[r2SCAN] niobium arsenide (Pmmn, No. 59), (001) surface: workfunction = 5.34 eV
[r2SCAN] sodium ditungstate (Cmce, No. 64): self-trapping energy of the hole polaron = 0.87 eV, depth of the hole polaron level = 2.36 eV